Simulation summary

DFT (r2SCAN) gives AlVRh2 in I4/mmm a number of 4d electrons per rhodium atom in filled states of 8.4, a band center ε_4d − E_F of occupied Rh states of -3.29 eV, a number of 3d electrons per vanadium atom in filled states of 3.7, a band center ε_3d − E_F of occupied V states of -2.32 eV, a number of 3p electrons per aluminum atom in filled states of 2.3 and a band center ε_3p − E_F of occupied Al states of -3.86 eV.
r2SCAN+rVV10 predicts that UIn2Te3 in C2/m has a number of 5s electrons per tellurium atom in filled states of 1.7, a band center ε_5s − E_F of occupied Te states of -11.04 eV, a number of 5p electrons per tellurium atom in filled states of 4.3 and a band center ε_5p − E_F of occupied Te states of -2.65 eV.
r2SCAN+rVV10 gives NaNpSe2 in R-3m a formation energy of -1.7 eV/atom.
hybrid DFT (HSE06) gives AlBi2Te2BrCl4 in C2/c a calculated energy band gap of 1.6 eV.
DFT (r2SCAN) gives Sc3RhAl3Sn2 in P-62m a Sc 3d contribution to N(E_F) in states per eV per Sc atom of 0.55, a Rh 4d contribution to N(E_F) in states per eV per Rh atom of 0.23, an Al 3p contribution to N(E_F) in states per eV per Al atom of 0.14, a Sn 5s contribution to N(E_F) in states per eV per Sn atom of 0.009 and a Sn 5p contribution to N(E_F) in states per eV per Sn atom of 0.082.
DFT (r2SCAN) gives Ti3CSe3 in P21/m a stiffness matrix element C44 of 57.0 GPa, a stiffness matrix element C55 of 45.7 GPa, a stiffness matrix element C66 of 53.2 GPa, a stiffness matrix element C15 of 0.1 GPa, a stiffness matrix element C25 of 0.5 GPa and a stiffness matrix element C35 of 3.4 GPa.
DFT (r2SCAN) predicts that Ga2Nb3TaC2 in P3m1 has a mean Bader basin volume V_Bader of Ta of 13.8 Å³, a mean Bader basin volume V_Bader of Nb of 13.7 Å³, a mean Bader basin volume V_Bader of Ga of 19.0 Å³ and a mean Bader basin volume V_Bader of C of 11.1 Å³.
r2SCAN shifted to the HSE06 gap + SOC predicts that InBiCl4 in C2/c has a n_∞ of 2.09, an electronic dielectric constant of 4.36, a n at 589 nm of 2.25, a birefringence in the long-wavelength limit of 0.105, a birefringence value (Δn) at λ = 589 nm of 0.186 and an energy at which direct absorption first reaches 1 per micrometre of 2.48 eV.